Relaxed structures from a DFT study of these cases:
- a C dangling bond (backed by three Si) with added OH near the interface of Al2O3 on 4H-SiC(0001)
- a C dangling bond (backed by three Si) near the interface of Al2O3 on 4H-SiC(0001)

They can include metastable forms and reference structures, such as a clean host or a free molecule. Learned potentials proposed many of the starting structures, and made any amorphous part.

A periodic cell (Al50C75H4O82Si75), relaxed in r2SCAN:
286
Lattice="11.0974 0 0 -0.4268 11.0892 0 0.2194 0.2714 24.2736" pbc="T T T"
C 8.199 0.823 0.11
C 10.346 3.154 0.171
C 7.339 3.785 0.155
C 4.318 4.496 0.179
C 6.498 6.706 0.202
C 0.48 8.294 0.197
C 5.617 9.684 0.244
C 0.068 0.088 0.254
C 5.204 1.57 0.334
C 8.678 8.932 0.273
C 2.246 2.406 0.372
C 1.336 5.309 0.352
C 9.53 6.011 0.435
C 3.488 7.614 0.351
C 2.622 10.567 0.359
Si 6.514 0.31 0.823
Si 0.48 1.883 0.79
Si 8.635 2.561 0.753
Si 5.638 3.322 0.841
Si 4.769 6.245 0.778
Si 1.742 7.087 0.848
Si 6.903 8.448 0.817
Si 7.75 5.489 0.858
Si 0.913 9.963 0.926
Si 9.012 10.714 0.851
Si 3.522 1.152 1.019
Si 2.669 4.121 0.998
Si 9.953 7.77 0.986
Si 3.956 9.293 0.969
Si 10.775 4.759 1.078
C 6.498 0.345 2.743
C 0.514 1.827 2.723
C 8.629 2.562 2.7
C 5.639 3.317 2.748
C 4.765 6.272 2.714
C 6.927 8.469 2.732
C 2.65 4.07 2.846
C 7.775 5.511 2.754
C 1.788 7.019 2.766
C 9.917 7.737 2.837
C 3.922 9.27 2.833
C 0.943 9.968 2.801
C 9.042 10.693 2.751
C 3.505 1.117 2.855
C 10.765 4.772 2.894
Si 1.783 0.605 3.419
Si 9.896 1.336 3.371
Si 6.926 2.072 3.365
Si 3.947 2.842 3.444
Si 0.948 3.531 3.45
Si 9.031 4.268 3.416
Si 6.053 5.041 3.381
Si 3.075 5.803 3.417
Si 8.19 7.24 3.402
Si 5.209 7.994 3.38
Si 2.221 8.738 3.432
Si 10.325 9.478 3.423
Si 7.338 10.198 3.385
Si 4.375 10.968 3.444
Si 0.103 6.516 3.459
C 1.784 0.593 5.308
C 9.897 1.334 5.28
C 6.912 2.069 5.275
C 3.933 2.82 5.325
C 0.942 3.533 5.328
C 9.034 4.279 5.306
C 6.052 5.035 5.282
C 3.07 5.779 5.311
C 0.089 6.505 5.334
C 8.187 7.24 5.296
C 5.202 7.983 5.286
C 2.214 8.722 5.321
C 10.323 9.47 5.308
C 7.335 10.196 5.285
C 4.355 10.951 5.324
Si 6.489 0.344 5.922
Si 3.495 1.088 5.935
Si 0.504 1.813 5.938
Si 8.609 2.556 5.921
Si 5.644 3.308 5.923
Si 2.647 4.047 5.941
Si 10.749 4.771 5.937
Si 7.758 5.518 5.923
Si 4.778 6.264 5.929
Si 9.894 7.739 5.93
Si 6.906 8.473 5.923
Si 3.926 9.217 5.936
Si 0.934 9.953 5.937
Si 9.038 10.698 5.918
Si 1.793 6.999 5.955
C 6.475 0.333 7.805
C 3.488 1.077 7.816
C 0.505 1.805 7.82
C 8.6 2.55 7.811
C 5.638 3.303 7.81
C 2.641 4.035 7.826
C 10.744 4.764 7.82
C 7.761 5.516 7.806
C 4.773 6.255 7.819
C 1.786 6.982 7.837
C 9.89 7.735 7.805
C 6.898 8.468 7.809
C 3.917 9.209 7.83
C 0.933 9.938 7.82
C 9.034 10.692 7.805
Si 8.169 0.821 8.441
Si 5.201 1.572 8.429
Si 2.214 2.307 8.449
Si 10.309 3.03 8.435
Si 4.352 4.528 8.448
Si 9.466 6.013 8.445
Si 8.603 8.961 8.44
Si -0.349 11.162 8.444
Si 7.338 3.805 8.457
Si 1.353 5.253 8.463
Si 6.483 6.74 8.457
Si 3.492 7.483 8.467
Si 0.497 8.209 8.454
Si 5.626 9.699 8.465
Si 2.633 10.443 8.461
C 8.145 0.806 10.337
C 5.193 1.576 10.301
C 10.293 3.006 10.311
C 4.347 4.515 10.345
C 9.475 6.017 10.319
C 6.483 6.729 10.339
C 0.496 8.188 10.344
C 8.593 8.959 10.316
C 10.748 11.14 10.332
C 2.215 2.304 10.356
C 7.341 3.814 10.376
C 1.344 5.228 10.368
C 3.477 7.475 10.367
C 5.615 9.692 10.371
C 2.625 10.445 10.365
Si 0.494 1.787 10.912
Si 8.582 2.523 10.898
Si 5.637 3.289 10.931
Si 2.64 4.025 10.948
Si 10.704 4.74 10.95
Si 9.017 10.672 10.911
Si 6.431 0.332 10.984
Si 3.5 1.085 10.956
Si 7.797 5.559 11.028
Si 4.783 6.248 10.959
Si 1.765 6.947 10.964
Si 9.871 7.737 10.958
Si 6.893 8.447 11
Si 3.909 9.201 10.97
Si 0.923 9.898 10.97
H 0.52 1.75 12.388
H 4.759 6.215 12.45
O 10.576 4.623 12.53
O 6.223 0.44 12.63
O 3.631 1.169 12.635
O 8.467 2.441 12.565
O 5.617 3.191 12.605
O 2.781 4.013 12.63
O 1.806 6.888 12.621
O 9.741 7.888 12.612
O 6.923 8.305 12.598
O 3.838 9.317 12.61
O 0.885 9.676 12.614
O 9.073 10.722 12.55
O 7.983 5.708 12.657
Al 4.034 2.886 13.549
Al 8.1 7.393 13.546
Al 4.267 10.868 13.493
Al 6.894 2.273 13.718
Al 9.356 4.018 13.651
Al 1.937 8.429 13.706
Al 10.129 9.404 13.69
Al 9.56 0.998 13.79
Al 2.526 5.346 13.964
O 10.327 2.561 14.186
O 10.452 11.063 14.45
O 7.951 0.979 14.623
O 5.089 1.864 14.636
O 7.713 3.702 14.574
O 8.676 8.872 14.63
O 2.672 10.063 14.601
O 3.915 4.322 14.739
O 2.819 7.006 14.731
O 0.407 8.697 14.772
Al 1.059 10.959 14.922
O 2.008 1.572 14.966
O 1.242 4.461 14.978
O 9.736 5.18 15.003
Al 0.7 2.71 15.126
O 7.601 6.768 15.213
O 5.117 10.435 15.15
Al 7.942 5.08 15.678
Al 6.655 11.148 15.801
Al 0.085 5.406 15.971
Al 3.762 9.549 16.045
Al 8.088 8.335 16.207
Al 4.673 1.291 16.26
Al 4.396 4.3 16.431
Al 2.784 7.089 16.492
O 0.91 6.806 16.608
Al 0.309 8.517 16.595
O 10.952 2.282 16.707
O 0.52 10.537 16.661
O 6.176 4.31 16.772
O 4.472 7.965 16.769
O 2.225 8.788 16.807
O 6.343 1.327 16.909
O 7.363 9.979 16.901
O 3.96 2.68 17.15
O 3.424 11.016 17.058
O 3.22 5.453 17.232
O 9.629 8.261 17.209
O 8.888 5.008 17.269
Al 0.209 0.809 17.605
O 0.319 4.62 17.619
O 7.213 7.412 17.643
Al 6.811 2.89 17.698
Al 10.014 3.498 17.783
Al 1.883 10.245 17.917
O 8.488 2.582 18.119
Al 5.57 7.763 18.132
Al 8.6 6.464 18.236
Al 1.855 5.095 18.384
O 1.807 0.886 18.476
Al 3.173 2.012 18.601
O 9.584 11.193 18.58
O 0.492 8.989 18.701
Al 7.122 10.259 18.694
O 5.534 9.429 18.87
Al 9.838 8.918 19.067
O 2.301 3.481 19.203
O 10.568 2.643 19.33
O 6.05 3.364 19.338
O 2.79 9.582 19.275
O 5.178 6.474 19.433
O 4.496 1.088 19.511
Al 9.124 1.434 19.457
O 9.761 7.036 19.476
O 7.326 0.751 19.571
O 7.842 5.502 19.563
O 1.794 6.389 19.578
O 8.128 9.175 19.615
Al 4.259 10.383 19.633
Al 6.229 5.051 19.871
Al 1.536 8.313 20.044
Al 0.919 2.978 20.226
Al 5.882 1.944 20.442
Al 9.032 6.05 20.77
Al 4.305 6.922 20.96
O 10.101 9.613 20.959
O 2.937 7.939 21.126
O 9.638 1.047 21.219
O 1.474 1.529 21.151
O 0.619 4.424 21.166
Al 1.665 5.976 21.418
Al 8.423 9.083 21.442
O 1.301 9.811 21.437
O 4.434 10.243 21.398
Al 10.86 11.277 21.396
O 3.509 5.425 21.544
O 4.457 2.558 21.594
O 0.47 7.388 21.579
O 9.122 4.478 21.724
O 6.353 5.051 21.734
O 8.151 7.28 21.653
O 7.166 2.217 21.783
O 5.608 7.794 21.805
O 7.169 10.249 22
Al 3.014 1.532 22.134
Al 2.908 9.512 22.118
Al 8.252 0.829 22.369
Al 7.59 3.849 22.444
Al 6.756 6.709 22.547
Al 0.019 8.952 22.533
Al 4.035 4.097 22.611
Al 5.587 9.499 22.577
Al 10.758 4.429 22.705
H 10.737 6.768 22.938
O 9.281 9.008 23.129
O -0.148 11.057 23.119
O 2.808 11.12 23.125
O 2.685 2.905 23.187
O 1.353 5.337 23.189
O 10.034 6.144 23.244
O 3.785 8.556 23.314
H 5.386 1.808 23.515

A periodic cell (Al50C75H4O82Si75), relaxed in r2SCAN:
286
Lattice="11.0974 0 0 -0.4268 11.0892 0 0.2194 0.2714 24.2736" pbc="T T T"
C 8.175 0.785 0.121
C 10.322 3.089 0.199
C 7.321 3.744 0.173
C 4.282 4.433 0.173
C 6.493 6.645 0.218
C 0.425 8.232 0.235
C 5.582 9.618 0.188
C 0.057 0.038 0.275
C 5.174 1.51 0.316
C 3.43 7.511 0.297
C 8.645 8.893 0.297
C 2.588 10.474 0.306
C 2.218 2.334 0.373
C 1.298 5.245 0.368
C 9.475 5.93 0.514
Si 6.481 0.255 0.809
Si 0.453 1.838 0.813
Si 8.611 2.524 0.775
Si 5.616 3.267 0.828
Si 4.744 6.18 0.766
Si 6.874 8.383 0.816
Si 7.722 5.431 0.93
Si 1.697 7.017 0.87
Si 3.924 9.201 0.916
Si 0.89 9.893 0.946
Si 8.982 10.668 0.864
Si 3.493 1.072 0.993
Si 2.636 4.057 1.001
Si 9.905 7.685 1.007
Si 10.732 4.705 1.107
C 6.469 0.287 2.729
C 0.49 1.775 2.739
C 8.6 2.514 2.718
C 5.608 3.26 2.743
C 4.736 6.213 2.711
C 6.897 8.423 2.731
C 3.476 1.049 2.834
C 2.622 4.011 2.849
C 7.726 5.456 2.812
C 1.747 6.961 2.781
C 3.89 9.196 2.789
C 0.916 9.915 2.811
C 9.02 10.653 2.758
C 10.74 4.714 2.926
C 9.878 7.688 2.861
Si 1.757 0.552 3.423
Si 9.87 1.292 3.385
Si 6.895 2.02 3.364
Si 3.92 2.781 3.434
Si 9.001 4.22 3.44
Si 6.014 4.983 3.399
Si 3.045 5.748 3.417
Si 8.155 7.189 3.421
Si 5.181 7.934 3.372
Si 2.191 8.677 3.428
Si 10.294 9.425 3.432
Si 7.311 10.149 3.384
Si 4.345 10.901 3.421
Si 0.922 3.481 3.465
Si 0.064 6.462 3.476
C 1.761 0.548 5.311
C 9.874 1.292 5.29
C 6.885 2.021 5.276
C 3.908 2.768 5.318
C 0.92 3.488 5.341
C 9.008 4.234 5.325
C 6.018 4.986 5.297
C 3.045 5.732 5.312
C 0.061 6.462 5.349
C 8.158 7.2 5.311
C 5.176 7.937 5.281
C 2.191 8.677 5.317
C 10.299 9.428 5.315
C 7.311 10.152 5.284
C 4.329 10.897 5.307
Si 6.462 0.297 5.918
Si 3.473 1.04 5.93
Si 0.482 1.77 5.944
Si 8.583 2.512 5.929
Si 5.616 3.26 5.925
Si 2.626 3.999 5.942
Si 10.725 4.727 5.948
Si 7.729 5.475 5.931
Si 4.751 6.219 5.933
Si 9.867 7.699 5.938
Si 6.879 8.432 5.927
Si 3.902 9.17 5.932
Si 0.911 9.91 5.938
Si 9.014 10.657 5.923
Si 1.768 6.954 5.955
C 6.451 0.293 7.804
C 3.47 1.041 7.813
C 0.485 1.77 7.825
C 8.578 2.513 7.818
C 5.617 3.264 7.812
C 2.623 3.998 7.826
C 10.725 4.729 7.829
C 7.74 5.482 7.812
C 4.753 6.22 7.822
C 1.767 6.946 7.836
C 9.869 7.703 7.812
C 6.875 8.433 7.815
C 3.895 9.172 7.826
C 0.914 9.902 7.821
C 9.011 10.656 7.808
Si 8.145 0.785 8.444
Si 5.182 1.536 8.431
Si 10.289 2.996 8.441
Si 4.333 4.492 8.447
Si 9.445 5.982 8.448
Si 8.582 8.929 8.445
Si 10.727 11.129 8.441
Si 2.197 2.272 8.451
Si 7.318 3.772 8.459
Si 1.337 5.22 8.462
Si 6.464 6.705 8.463
Si 3.472 7.447 8.465
Si 0.479 8.174 8.456
Si 5.601 9.661 8.467
Si 2.616 10.41 8.458
C 8.121 0.78 10.339
C 5.179 1.55 10.302
C 10.275 2.983 10.32
C 4.332 4.487 10.342
C 9.462 5.998 10.318
C 6.47 6.7 10.349
C 0.487 8.162 10.348
C 8.576 8.937 10.322
C 10.73 11.116 10.323
C 2.201 2.279 10.36
C 7.325 3.793 10.375
C 1.335 5.204 10.364
C 3.461 7.442 10.364
C 5.588 9.655 10.375
C 2.613 10.422 10.362
Si 0.478 1.76 10.909
Si 8.559 2.501 10.899
Si 5.624 3.266 10.927
Si 10.697 4.725 10.94
Si 8.999 10.655 10.912
Si 6.408 0.296 10.987
Si 3.49 1.065 10.962
Si 2.627 4.002 10.951
Si 7.791 5.537 11.035
Si 4.768 6.217 10.957
Si 1.754 6.918 10.97
Si 9.862 7.72 10.962
Si 6.876 8.421 11.002
Si 3.88 9.165 10.968
Si 0.909 9.882 10.952
H 0.506 1.715 12.384
H 4.735 6.187 12.449
O 10.599 4.662 12.523
O 9.075 10.741 12.547
O 6.183 0.359 12.62
O 3.629 1.157 12.64
O 8.438 2.442 12.561
O 5.607 3.196 12.6
O 2.77 4.018 12.632
O 1.829 6.872 12.634
O 9.752 7.898 12.616
O 6.91 8.283 12.6
O 3.755 9.261 12.622
O 0.886 9.688 12.596
O 8.016 5.694 12.668
Al 4.245 10.84 13.484
Al 4.007 2.91 13.564
Al 9.352 4.12 13.639
Al 8.124 7.433 13.55
Al 6.899 2.358 13.745
Al 2.005 8.497 13.673
Al 10.167 9.453 13.682
Al 9.563 1.06 13.754
Al 2.543 5.435 13.927
O 10.32 2.637 14.139
O 10.485 11.139 14.408
O 7.958 1.037 14.607
O 5.128 1.951 14.638
O 7.73 3.771 14.578
O 8.691 8.93 14.599
O 2.706 10.159 14.601
O 3.928 4.404 14.725
O 2.869 7.1 14.727
O 0.464 8.772 14.764
O 2.037 1.704 14.885
Al 1.093 11.08 14.884
O 1.256 4.567 14.957
O 9.755 5.265 15.005
Al 0.702 2.82 15.057
O 5.145 10.47 15.14
O 7.614 6.835 15.22
Al 7.94 5.148 15.684
Al 6.674 11.201 15.783
Al 0.115 5.509 15.963
Al 3.806 9.629 16.064
Al 8.127 8.414 16.193
Al 4.723 1.391 16.251
Al 4.428 4.406 16.412
Al 2.822 7.176 16.485
O 10.954 2.396 16.634
O 0.955 6.903 16.615
Al 0.366 8.631 16.578
O 0.571 10.692 16.628
O 6.215 4.399 16.755
O 4.507 8.027 16.818
O 2.285 8.896 16.843
O 6.385 1.399 16.895
O 7.366 10.039 16.896
O 3.453 11.131 17.026
O 4.03 2.787 17.136
O 9.694 8.487 17.112
O 3.242 5.544 17.249
O 8.89 5.063 17.257
Al 0.222 0.962 17.586
O 0.336 4.714 17.62
Al 6.834 2.967 17.687
Al 10.034 3.579 17.742
O 7.264 7.483 17.664
Al 1.906 10.442 17.866
O 8.514 2.658 18.096
Al 5.609 7.796 18.188
Al 8.583 6.469 18.275
O 1.835 1.091 18.408
Al 1.872 5.172 18.393
Al 3.262 2.12 18.582
O 0.555 9.063 18.646
O 9.635 11.261 18.564
Al 7.132 10.322 18.683
Al 9.876 9.008 18.92
O 5.55 9.486 18.896
O 10.637 2.627 19.229
O 2.362 3.564 19.203
O 6.113 3.441 19.344
O 9.787 7.187 19.333
O 2.693 9.964 19.343
Al 9.124 1.504 19.405
O 7.361 0.819 19.549
O 4.573 1.167 19.477
O 5.317 6.479 19.484
O 8.019 5.522 19.641
O 8.209 9.298 19.593
O 1.727 6.431 19.658
Al 4.296 10.453 19.679
Al 6.393 5.106 19.914
Al 1.754 8.407 19.864
Al 0.993 2.88 20.142
Al 5.896 2.027 20.441
O 3.351 8.121 20.653
Al 9.339 6.184 20.793
O 10.182 9.767 21.021
O 1.484 1.401 21.096
Al 4.439 6.9 21.053
O 9.579 1.224 21.226
O 0.693 4.177 21.238
Al 11.108 0.363 21.424
Al 1.584 5.75 21.4
Al 8.502 9.148 21.395
O 4.499 10.325 21.448
O 11.038 6.717 21.53
O 1.35 9.11 21.544
O 4.415 2.557 21.58
O 3.474 5.449 21.562
O 8.261 7.36 21.597
O 9.173 4.44 21.658
O 7.129 2.283 21.804
O 6.421 5.136 21.754
O 5.739 7.867 21.858
O 7.255 10.341 21.947
Al 3.016 1.448 22.121
Al 3.015 9.327 22.059
Al 8.213 0.926 22.383
Al 7.646 3.919 22.445
H 10.706 6.65 22.506
Al 5.744 9.58 22.495
Al 3.958 4.066 22.615
Al 6.917 6.765 22.555
Al 10.689 4.402 22.734
Al -0.029 9.138 22.688
O 3.547 8.065 23.148
O 9.263 9.069 23.145
O -0.076 11.035 23.096
O 2.731 10.97 23.052
O 2.649 2.81 23.183
O 1.321 5.297 23.205
O 9.843 5.965 23.383
H 5.366 1.763 23.495

A periodic cell (Al50C75H4O82Si75, charge +1, net moment 1 μB), relaxed in r2SCAN:
286
Lattice="11.0974 0 0 -0.4268 11.0892 0 0.2194 0.2714 24.2736" pbc="T T T"
C 8.174 0.785 0.12
C 10.318 3.089 0.196
C 7.322 3.742 0.173
C 4.28 4.441 0.174
C 6.514 6.645 0.215
C 0.432 8.251 0.242
C 5.586 9.619 0.186
C 0.057 0.049 0.282
C 5.176 1.515 0.315
C 1.275 5.265 0.349
C 3.441 7.519 0.295
C 8.646 8.901 0.303
C 2.591 10.484 0.3
C 2.216 2.342 0.363
C 9.513 5.963 0.482
Si 6.482 0.256 0.812
Si 0.456 1.836 0.822
Si 8.606 2.513 0.782
Si 5.612 3.265 0.839
Si 4.751 6.183 0.776
Si 6.879 8.389 0.823
Si 7.714 5.408 0.937
Si 1.706 7.036 0.88
Si 3.929 9.21 0.92
Si 8.984 10.677 0.874
Si 3.497 1.077 0.993
Si 2.643 4.05 1.006
Si 9.922 7.721 1.027
Si 0.899 9.911 0.956
Si 10.739 4.657 1.127
C 6.47 0.29 2.729
C 0.491 1.782 2.741
C 8.601 2.516 2.718
C 5.611 3.266 2.745
C 4.742 6.219 2.711
C 6.9 8.427 2.732
C 3.477 1.057 2.832
C 2.618 4.021 2.845
C 7.74 5.461 2.804
C 1.75 6.968 2.781
C 3.892 9.202 2.79
C 0.919 9.925 2.815
C 9.022 10.658 2.763
C 10.736 4.72 2.927
C 9.883 7.696 2.868
Si 1.761 0.559 3.431
Si 9.871 1.295 3.393
Si 6.896 2.021 3.371
Si 3.922 2.785 3.44
Si 6.017 4.988 3.403
Si 3.049 5.756 3.423
Si 8.158 7.199 3.427
Si 5.183 7.942 3.378
Si 2.194 8.687 3.436
Si 10.298 9.436 3.444
Si 7.312 10.154 3.39
Si 4.347 10.907 3.427
Si 0.924 3.481 3.475
Si 8.999 4.217 3.453
Si 0.069 6.472 3.483
C 1.763 0.554 5.313
C 9.875 1.297 5.292
C 6.887 2.025 5.276
C 3.909 2.775 5.317
C 0.921 3.494 5.342
C 9.01 4.238 5.328
C 6.023 4.991 5.293
C 3.047 5.737 5.312
C 0.063 6.466 5.349
C 8.16 7.204 5.311
C 5.178 7.943 5.281
C 2.193 8.682 5.318
C 10.301 9.434 5.319
C 7.312 10.157 5.285
C 4.33 10.903 5.308
Si 6.463 0.301 5.924
Si 3.474 1.046 5.936
Si 8.584 2.515 5.936
Si 5.619 3.265 5.929
Si 2.628 4.006 5.947
Si 7.732 5.48 5.938
Si 4.754 6.226 5.936
Si 9.87 7.704 5.944
Si 6.88 8.437 5.932
Si 3.903 9.175 5.938
Si 0.914 9.915 5.945
Si 9.014 10.661 5.93
Si 0.483 1.774 5.95
Si 10.726 4.733 5.955
Si 1.77 6.96 5.96
C 6.452 0.297 7.805
C 3.471 1.045 7.813
C 0.486 1.774 7.825
C 8.579 2.517 7.819
C 5.618 3.269 7.811
C 2.624 4.002 7.826
C 10.725 4.733 7.83
C 7.741 5.486 7.813
C 4.755 6.224 7.82
C 1.768 6.95 7.837
C 9.871 7.707 7.813
C 6.876 8.437 7.816
C 3.897 9.176 7.827
C 0.916 9.906 7.822
C 9.012 10.661 7.809
Si 8.146 0.789 8.448
Si 5.183 1.54 8.433
Si 10.29 3 8.445
Si 4.335 4.497 8.449
Si 8.583 8.933 8.448
Si 10.728 11.133 8.445
Si 2.198 2.276 8.454
Si 7.319 3.776 8.463
Si 1.338 5.224 8.465
Si 9.446 5.986 8.452
Si 6.465 6.709 8.466
Si 3.473 7.451 8.467
Si 0.481 8.178 8.46
Si 5.603 9.665 8.471
Si 2.618 10.414 8.461
C 8.123 0.782 10.34
C 5.18 1.553 10.302
C 10.276 2.986 10.321
C 4.332 4.49 10.34
C 9.462 6.001 10.319
C 6.47 6.703 10.348
C 0.488 8.166 10.349
C 8.577 8.939 10.322
C 10.731 11.119 10.324
C 2.202 2.281 10.359
C 7.327 3.796 10.374
C 1.334 5.207 10.364
C 3.462 7.446 10.363
C 5.589 9.659 10.376
C 2.615 10.426 10.362
Si 0.48 1.764 10.912
Si 8.56 2.503 10.9
Si 5.625 3.269 10.926
Si 2.627 4.004 10.949
Si 10.697 4.727 10.943
Si 9 10.657 10.913
Si 6.409 0.299 10.989
Si 3.49 1.068 10.963
Si 7.791 5.54 11.036
Si 4.768 6.22 10.959
Si 1.755 6.921 10.969
Si 9.862 7.723 10.963
Si 6.876 8.424 11.003
Si 3.881 9.168 10.969
Si 0.91 9.886 10.954
H 0.51 1.718 12.387
H 4.736 6.189 12.45
O 10.596 4.66 12.525
O 9.076 10.74 12.547
O 6.184 0.366 12.623
O 3.628 1.159 12.64
O 8.44 2.442 12.561
O 5.609 3.197 12.596
O 2.77 4.018 12.627
O 1.829 6.872 12.631
O 9.75 7.898 12.616
O 6.907 8.286 12.6
O 3.755 9.265 12.623
O 0.889 9.695 12.598
O 8.011 5.696 12.668
Al 8.119 7.43 13.547
Al 4.244 10.845 13.485
Al 4.014 2.913 13.556
Al 9.35 4.108 13.638
Al 6.896 2.347 13.74
Al 2.009 8.494 13.667
Al 10.16 9.45 13.679
Al 9.561 1.055 13.758
Al 2.544 5.432 13.921
O 10.32 2.63 14.141
O 10.477 11.131 14.417
O 7.956 1.031 14.61
O 5.127 1.95 14.634
O 7.725 3.762 14.574
O 8.684 8.927 14.596
O 2.705 10.152 14.606
O 3.928 4.401 14.714
O 2.87 7.098 14.722
O 0.464 8.766 14.756
O 2.031 1.686 14.897
Al 1.088 11.065 14.877
O 1.258 4.558 14.951
O 9.748 5.258 15.004
Al 0.702 2.809 15.057
O 7.609 6.832 15.221
O 5.134 10.482 15.152
Al 7.933 5.14 15.673
Al 6.675 11.196 15.786
Al 0.114 5.503 15.946
Al 3.797 9.626 16.067
Al 4.719 1.372 16.24
Al 8.121 8.407 16.186
Al 4.427 4.394 16.398
Al 2.823 7.169 16.477
O 10.947 2.383 16.636
O 0.955 6.893 16.61
Al 0.367 8.62 16.561
O 0.567 10.668 16.628
O 6.208 4.396 16.751
O 4.504 8.025 16.814
O 6.378 1.388 16.898
O 2.279 8.885 16.853
O 7.362 10.031 16.902
O 3.445 11.124 17.043
O 4.026 2.774 17.124
O 9.693 8.483 17.098
O 3.245 5.535 17.233
O 8.869 5.042 17.254
Al 0.212 0.936 17.563
O 0.324 4.705 17.603
Al 6.827 2.961 17.669
Al 10.023 3.568 17.73
O 7.258 7.477 17.668
Al 1.896 10.429 17.873
O 8.503 2.643 18.086
Al 5.602 7.791 18.181
Al 8.562 6.443 18.264
O 1.814 1.083 18.411
Al 1.868 5.157 18.355
Al 3.254 2.104 18.561
O 9.627 11.268 18.567
O 0.542 9.051 18.66
Al 7.13 10.314 18.688
Al 9.864 8.982 18.888
O 5.548 9.476 18.904
O 10.608 2.656 19.249
O 2.357 3.556 19.188
O 6.109 3.428 19.337
O 9.767 7.171 19.315
Al 9.117 1.509 19.399
O 2.679 9.955 19.36
O 4.559 1.161 19.481
O 5.31 6.468 19.481
O 7.351 0.811 19.563
O 8.009 5.504 19.648
O 1.74 6.405 19.632
O 8.217 9.293 19.601
Al 4.288 10.449 19.671
Al 6.378 5.089 19.901
Al 1.742 8.395 19.866
Al 0.993 2.865 20.12
Al 5.902 2.007 20.424
O 3.335 8.1 20.66
Al 9.327 6.173 20.768
Al 4.436 6.889 21.042
O 1.484 1.396 21.092
O 10.183 9.782 21.054
O 9.57 1.237 21.23
O 0.719 4.137 21.266
Al 1.602 5.718 21.346
Al 11.098 0.382 21.419
Al 8.511 9.146 21.398
O 4.493 10.312 21.444
O -0.045 6.654 21.457
O 4.424 2.549 21.585
O 3.466 5.438 21.574
O 8.286 7.344 21.625
O 1.341 9.075 21.565
O 9.161 4.48 21.712
O 7.125 2.281 21.806
O 6.402 5.126 21.753
O 5.739 7.859 21.851
O 7.258 10.331 21.953
Al 3.014 1.45 22.112
Al 3.011 9.319 22.052
Al 8.208 0.921 22.378
Al 7.624 3.909 22.444
H 10.8 6.711 22.422
Al 6.909 6.759 22.544
Al 5.739 9.575 22.49
Al 3.985 4.054 22.607
Al 10.696 4.386 22.72
Al -0.029 9.194 22.705
O 2.727 10.971 23.049
O -0.077 11.065 23.102
O 2.648 2.821 23.179
O 1.279 5.341 23.224
O 3.561 8.071 23.154
O 9.267 9.072 23.161
O 9.939 6.016 23.423
H 5.371 1.768 23.494
